First-principles data

[PET-MAD-S 1.6 (machine-learned potential)] Al2GaPAs2(11-20) [P3m1, No. 156], d_slab = 4.0 Å: surface formation energy = 0.68 J m-2
[GGA-PBE] MoHfP2(010) [Imm2, No. 44], d_slab = 8.6 Å: surface formation energy = 2.25 J m-2
[GGA-PBEsol] Mo2WTa(110) [Fm-3m, No. 225], d_slab = 6.7 Å: surface formation energy = 3.33 J m-2
[MEAM (force field)] Co2Pd [Immm], (001) surface, 15.8 Å film: surface formation energy = 2.11 J m-2
[revTPSS] Sc4YN5(010) [Immm, No. 71], d_slab = 4.6 Å (remark: doubtful: it includes the strain energy of another functional's geometry): surface formation energy = 1.23 J m-2
[GGA-PBE] ZnCdSeTe(11-20) [R3m, No. 160], d_slab = 8.8 Å: surface formation energy = 0.24 J m-2
[MACE-MPA-0 (machine-learned potential)] Mo2AsP [Pmn21], (100) surface, 9.9 Å film: surface formation energy = 1.79 J m-2
[GGA-PBEsol] β-BaZn2As2 [I4/mmm], (101) surface, 11.7 Å film: surface formation energy = 0.64 J m-2
[SevenNet-l3i5 (machine-learned potential)] cubic Ag2O(111), d_slab = 8.1 Å: surface formation energy = 0.44 J m-2
[GGA-PBEsol] Al4Ni3Pt(100) [Cmmm, No. 65], d_slab = 8.7 Å: surface formation energy = 2.36 J m-2
[r²SCAN] MgGaInO4(11-20) [R3m, No. 160], d_slab = 5.0 Å: surface formation energy = 1.39 J m-2
[GGA-PBE] InAlPSb [P3m1], (11-20) surface, 8.6 Å film: surface formation energy = 0.44 J m-2
[PET-MAD-S 1.6 (machine-learned potential)] VLiO2(11-20) [R-3m, No. 166], d_slab = 4.1 Å: surface formation energy = 1.65 J m-2
[r²SCAN] RhNiAs [P4/nmm], (100) surface, 7.1 Å film (remark: doubtful: it includes the strain energy of another functional's geometry): surface formation energy = 1.65 J m-2
[GGA-PBEsol] AlGaInN3(010) [Cm, No. 8], d_slab = 6.5 Å: surface formation energy = 1.82 J m-2
[GGA-PBE] MoFeAs2(100) [Pmn21, No. 31], d_slab = 5.0 Å: surface formation energy = 1.07 J m-2
[LDA] TiNiGe2 [Pmn21], (100) surface, 9.7 Å film (remark: doubtful: it includes the strain energy of another functional's geometry): surface formation energy = 1.48 J m-2
[GGA-PBEsol] NiCoSi4(100) [Pmmn, No. 59], d_slab = 5.7 Å: surface formation energy = 1.85 J m-2
[r2SCAN+rVV10] ferroelectric NbLiO3(11-20), d_slab = 10.3 Å: surface formation energy = 1.40 J m-2
[GGA-PBEsol] vacancy-ordered double perovskite SnCs2Cl6(111), d_slab = 6.0 Å: surface formation energy = 0.07 J m-2
[GGA-PBEsol] IrRu(11-20) [P-6m2, No. 187], d_slab = 9.5 Å: surface formation energy = 3.78 J m-2
[GGA-PBE] PtCu3 [Pmmm], (110) surface, 6.5 Å film: surface formation energy = 1.36 J m-2
[WC] Ti2N2O(010) [Cmc21, No. 36], d_slab = 9.0 Å (remark: doubtful: it includes the strain energy of another functional's geometry): surface formation energy = 1.45 J m-2
[GGA-PBE] MnP-type PdGe(001) [Pnma, No. 62], d_slab = 6.2 Å (remark: doubtful: it includes the strain energy of another functional's geometry): surface formation energy = 1.18 J m-2
[GGA-PBEsol] Ga2ZrSc(110) [Pmmm, No. 47], d_slab = 7.2 Å: surface formation energy = 1.44 J m-2
[MS2] HfSi4C5(100) [I-4, No. 82], d_slab = 7.1 Å (remark: doubtful: it includes the strain energy of another functional's geometry): surface formation energy = 3.61 J m-2
[PET-OMAD-S (machine-learned potential)] TiHf2C3(10-10) [P-3m1, No. 164], d_slab = 11.1 Å: surface formation energy = 3.80 J m-2
[rev-vdW-DF2] α-Ta2C(10-10), d_slab = 8.0 Å (remark: doubtful: it includes the strain energy of another functional's geometry): surface formation energy = 4.02 J m-2
[EAM (force field)] AgW3(010) [Cmmm, No. 65], d_slab = 6.6 Å: surface formation energy = 2.04 J m-2
[GGA-PBE] B11 CuTi(100), d_slab = 10.9 Å: surface formation energy = 2.00 J m-2
[PET-OMat-S+D3(BJ) (machine-learned potential)] MgSiO3(100) [C2/m, No. 12], d_slab = 10.3 Å: surface formation energy = 1.28 J m-2
[GGA-PBE] MoTi(010) [Cmmm, No. 65], d_slab = 7.0 Å: surface formation energy = 2.20 J m-2